Task: estimate the DFT (r2SCAN) result for wurtzite HgTe (under 0.5 GPa pressure).
Answer: relative enthalpy ΔH vs. the P3221 polymorph -19.25 meV per atom

Q: What does LAK give for S (Pbam) (at 4.5 GPa) (remark: doubtful: it includes the strain energy of another functional's geometry)?
A: The relative enthalpy ΔH vs. the P3221 polymorph is 329.1 meV per atom.

Task: estimate the CHGNet 0.3.0 (machine-learned potential) result for Se (No. 152) (under 4 GPa pressure).
Answer: relative enthalpy ΔH vs. the P3221 polymorph 0.000 meV per atom